Calculated properties

[PBEsol] Cu2ScAlO4 [C2/m]: enthalpy of formation = -2.23 eV per atom
[GFN1-xTB (tight binding)] Ga4P3Bi [Amm2, #38]: atomic volume = 25.9 Å3/atom
[r2SCAN] vanadium oxymonochloride (VOCl), free-standing 2D crystal: max. atomic spin moment ms = 1.859 Bohr magnetons
[PET-OMat-S (machine-learned potential)] InAl2Sb2As [P3m1, #156]: atomic volume = 29.8 Å3/atom
[PET-MAD-S 1.6 (machine-learned potential)] In3Ga2AlSb6 (indium gallium aluminum antimonide) [P3m1, #156] (remark: without LO-TO splitting): highest phonon wavenumber at q = 0 (without LO–TO splitting) = 316 cm-1
[PBEsol] Sn2SeTe [R-3m], on the lattice of Ge2SeTe: average nearest-neighbor distance = 2.832 Å, mean distance d_avg of the 6 nearest atoms from the Sn site = 2.868 Å
[PBE] SrMgS2 [R-3m], -1% uniaxial strain along [11-20]: theoretical Eg = 2.63 eV
[RPBE] TaW intermetallic [Cmmm, #65]: atomic volume = 17.3 Å3/atom
[HSE06@PBE] CdBeSSe [P3m1, #156]: theoretical minimum direct band gap = 2.001 eV
[PBEsol] ZrHfSi2 [Pmmm]: mass density = 7.816 g/cc, average nearest-neighbor distance = 2.722 Å, a-axis lattice constant = 3.827 Å, b = 3.872 Å, lattice parameter c = 4.672 Å, mean distance d_avg of the 12 nearest atoms from the Hf site = 2.925 Å
[PBE] CuPt intermetallic [P4/mmm, #123], at 4.5 GPa (remark: doubtful): N(E) within ~0.2 eV of EF = 0.879 states/eV per atom
[PBE] GeBi2Se2Te2 [I-4m2, #119]: enthalpy of formation = -0.12 eV per atom